{"formula": "CdSn2Br6", "sg": "C2/m", "xc": "SCAN+rVV10", "enthalpy of formation [eV atom⁻¹]": -1.04}